{"compound": "Ca2Pd3CuAs4", "space_group": "P-4m2", "method": "r²SCAN", "reflectance (450 nm) [%]": 27, "reflectance (550 nm) [%]": 48, "reflectance (633 nm) [%]": 62, "reflectance (650 nm) [%]": 64}
{"compound": "Ti3Fe2Sn3", "space_group": "P-62m", "method": "r²SCAN", "reflectance (450 nm) [%]": 51, "reflectance (550 nm) [%]": 54, "reflectance (633 nm) [%]": 54, "reflectance (650 nm) [%]": 56}
{"compound": "ordered Ba0.5Sr0.5Si2", "space_group": "C2221", "method": "r²SCAN", "reflectance (450 nm) [%]": 52, "reflectance (550 nm) [%]": 56, "reflectance (633 nm) [%]": 51, "reflectance (650 nm) [%]": 50}
{"compound": "Ba2Pd6InSi", "space_group": "R-3m", "method": "r²SCAN", "reflectance (450 nm) [%]": 53, "reflectance (550 nm) [%]": 52, "reflectance (633 nm) [%]": 52, "reflectance (650 nm) [%]": 51}
{"compound": "Li5Pt2Si", "space_group": "P-4m2", "method": "r²SCAN", "reflectance (450 nm) [%]": 47, "reflectance (550 nm) [%]": 61, "reflectance (633 nm) [%]": 71, "reflectance (650 nm) [%]": 72}
{"compound": "La2W3Si4", "space_group": "P21/c", "method": "r²SCAN", "reflectance (450 nm) [%]": 48, "reflectance (550 nm) [%]": 47, "reflectance (633 nm) [%]": 49, "reflectance (650 nm) [%]": 50}
{"compound": "Mg2Cu2AgZn5", "space_group": "P4/mbm", "method": "r²SCAN", "reflectance (450 nm) [%]": 76, "reflectance (550 nm) [%]": 82, "reflectance (633 nm) [%]": 82, "reflectance (650 nm) [%]": 82}
{"compound": "Mg2Al7", "space_group": "P-31m", "method": "r²SCAN", "reflectance (450 nm) [%]": 87, "reflectance (550 nm) [%]": 88, "reflectance (633 nm) [%]": 87, "reflectance (650 nm) [%]": 87}
{"compound": "Ca4GeSb", "space_group": "P4/mmm", "method": "r²SCAN", "reflectance (450 nm) [%]": 33, "reflectance (550 nm) [%]": 31, "reflectance (633 nm) [%]": 27, "reflectance (650 nm) [%]": 26}
{"compound": "ordered Ba0.75Sr0.25Mg2", "space_group": "R3m", "method": "r²SCAN", "reflectance (450 nm) [%]": 54, "reflectance (550 nm) [%]": 63, "reflectance (633 nm) [%]": 74, "reflectance (650 nm) [%]": 75}
{"compound": "Mg3WRh4", "space_group": "I4/mmm", "method": "r²SCAN", "reflectance (450 nm) [%]": 50, "reflectance (550 nm) [%]": 54, "reflectance (633 nm) [%]": 54, "reflectance (650 nm) [%]": 54}
{"compound": "ScNbC2", "space_group": "P63/mmc", "method": "r²SCAN", "reflectance (450 nm) [%]": 38, "reflectance (550 nm) [%]": 45, "reflectance (633 nm) [%]": 49, "reflectance (650 nm) [%]": 51}
{"compound": "CuCoMn4S8", "space_group": "F-43m", "method": "r²SCAN", "reflectance (450 nm) [%]": 35, "reflectance (550 nm) [%]": 33, "reflectance (633 nm) [%]": 30, "reflectance (650 nm) [%]": 31}
{"compound": "Sr5Au5Zn2", "space_group": "C2/m", "method": "r²SCAN", "reflectance (450 nm) [%]": 53, "reflectance (550 nm) [%]": 52, "reflectance (633 nm) [%]": 58, "reflectance (650 nm) [%]": 60}
{"compound": "TiPd2Zn", "space_group": "Fm-3m", "method": "r²SCAN", "reflectance (450 nm) [%]": 40, "reflectance (550 nm) [%]": 48, "reflectance (633 nm) [%]": 53, "reflectance (650 nm) [%]": 52}
{"compound": "ordered Hf0.25Ti0.75As0.5P0.5", "space_group": "P3m1", "method": "r²SCAN", "reflectance (450 nm) [%]": 45, "reflectance (550 nm) [%]": 48, "reflectance (633 nm) [%]": 51, "reflectance (650 nm) [%]": 51}